{"compound": "trigonal Au3Bi2PtSn2", "space_group": "P3m1, no. 156", "system": "at 0.5 GPa", "method": "PW91", "electronic density of states at the Fermi level N(E_F) [states/eV per atom]": 0.436}
{"compound": "YInN2", "space_group": "P4/mmm", "system": "-1% biaxial strain in the (001) plane", "method": "DFT-PBE", "electronic density of states at the Fermi level N(E_F) [states/eV per atom]": 0.022, "total energy per atom referenced to zero strain [meV per atom]": 2.835, "⟨σ_∥⟩ (tension positive) [GPa]": -3.132}
{"compound": "orthorhombic TaTi", "space_group": "Cmmm, no. 65", "method": "DFT-PBE", "electronic density of states at the Fermi level N(E_F) [states/eV per atom]": 1.832, "average band velocity magnitude at E_F [10⁵ m/s]": 3.508}
{"compound": "rhombohedral ScV", "space_group": "R-3m, no. 166", "method": "DFT (LDA)", "remark": "doubtful", "electronic density of states at the Fermi level N(E_F) [states/eV per atom]": 1.474, "average band velocity magnitude at E_F [10⁵ m/s]": 3.281}